With DFT-LDA, we obtain for a (110)-oriented surface of Pt₅Pd intermetallic (No. 123) (7.8 Å film) (remark: doubtful: it includes the strain energy of another functional's geometry) a surface energy per unit area of 2.5 J m⁻².